Simulation summary

When the band of the symmetric Mo-O stretch of O bonded to In and Mo (mixed with the skeletal bend at In bonded to six O; one mode per cell) at the reacting site after the step O-H* + MoO2Cl2 → O-MoO2Cl* + HCl on hydroxylated bixbyite-phase In$_{2}$O$_{3}$(111) with 3.4 × 10¹⁴ bridging OH per cm² (1.8 nm² cell) is calculated with rev-vdW-DF2 (remark: not checked against measurements; the product may have lower forms), the infrared intensity per cell for polarization perpendicular to the surface is 81 km/mol. We ran PBEsol + Boltzmann transport with a constant relaxation time on ScAgGe in P-62m (r2SCAN structure) (remark: the same calculation in r2SCAN missed its lab check on Hall coefficients for a constant mean free path; the mean Hall coefficient's sign depends on the scattering that is assumed; so anisotropic that a polycrystal's value can lie far from the mean) and found that its ordinary Hall coefficient for B ∥ a and ω$_{cτ}$ ≪ 1 at 295 K (R$_{H}$ < 0 for electrons) is -11.0 ×10⁻¹⁰ m³/C, its low-field ordinary Hall coeff. (295 K, B ∥ c, n-type negative) is 68.2 ×10⁻¹⁰ m³/C and its ordinary ⟨R$_{H}$⟩ (295 K, B → 0, orientation average) is 15.4 ×10⁻¹⁰ m³/C.